Crystal  Space group  System  Method  Remark  Result
TiNi9Zn2  P4/mmm  neutral Zn vacancy, 48-atom cell  r2SCAN  -  average outward displacement of the defect's nearest neighbors -0.050 Å; maximum host-atom displacement 0.061 Å
Y2SnC  R-3m  neutral C vacancy, 28-atom cell  r2SCAN  -  average outward displacement of the defect's nearest neighbors 0.119 Å; maximum host-atom displacement 0.121 Å
Pt3SrSi2  P6_3/mmc  neutral missing strontium atom (VSr), 36-atom cell  r2SCAN  -  average outward displacement of the defect's nearest neighbors -0.021 Å; maximum host-atom displacement 0.124 Å
ZnMg11Ba  P-1  neutral zinc-on-magnesium antisite defect (ZnMg) (next to 2 Ba, 9 Mg and 1 Zn), 26-atom cell  r2SCAN  -  average outward displacement of the defect's nearest neighbors -0.061 Å; maximum host-atom displacement 0.129 Å
MoTi2Ba3O9  P-3m1  neutral missing oxygen atom (VO) (next to 1 Mo and 1 Ti), 30-atom cell  r2SCAN  -  average outward displacement of the defect's nearest neighbors 0.143 Å; maximum host-atom displacement 0.190 Å
Ca2Au2AsSb  P3m1  neutral Ca vacancy (site 1 of 2), 24-atom cell  PBEsol  -  average outward displacement of the defect's nearest neighbors -0.051 Å; maximum host-atom displacement 0.401 Å
AlGa3In4As8  Pm  neutral missing indium atom (VIn) (site 1 of 4), 32-atom cell  r2SCAN  -  average outward displacement of the defect's nearest neighbors -0.327 Å; maximum host-atom displacement 0.389 Å
V6WGe  Pm-3  neutral W-on-V antisite, 32-atom cell  r2SCAN  -  average outward displacement of the defect's nearest neighbors 0.015 Å; maximum host-atom displacement 0.064 Å
Bi2AuPd3Sb6  R-3  neutral missing bismuth atom (VBi), 48-atom cell  r2SCAN  -  average outward displacement of the defect's nearest neighbors -0.209 Å; maximum host-atom displacement 0.833 Å
Ta2ZrMgO8  P2  neutral magnesium-on-tantalum antisite defect (MgTa) (site 2 of 2), 24-atom cell  r2SCAN  -  average outward displacement of the defect's nearest neighbors 0.086 Å; maximum host-atom displacement 0.158 Å
Sr3Pt7Zn2  C2/m  neutral Pt-on-Zn antisite, 48-atom cell  r2SCAN  -  average outward displacement of the defect's nearest neighbors 0.085 Å; maximum host-atom displacement 0.111 Å
AgPdZr4  P4/mmm  neutral missing palladium atom (VPd), 24-atom cell  r2SCAN  -  average outward displacement of the defect's nearest neighbors -0.046 Å; maximum host-atom displacement 0.049 Å
Zn3La2Ca  P4/mmm  neutral missing calcium atom (VCa), 24-atom cell  r2SCAN  -  average outward displacement of the defect's nearest neighbors 0.045 Å; maximum host-atom displacement 0.133 Å
MoTa3  Pmma  neutral missing tantalum atom (VTa) (site 2 of 3), 32-atom cell  r2SCAN  doubtful: a label or description may not fit the structure that was computed  average outward displacement of the defect's nearest neighbors -0.049 Å
RuNbK2O6  Fm-3m  neutral missing niobium atom (VNb), 40-atom cell  r2SCAN  -  average outward displacement of the defect's nearest neighbors 0.233 Å; maximum host-atom displacement 0.311 Å
HfTiMoNi  F-43m  neutral Ni-on-Ti antisite, 32-atom cell  r2SCAN  -  average outward displacement of the defect's nearest neighbors -0.006 Å; maximum host-atom displacement 0.033 Å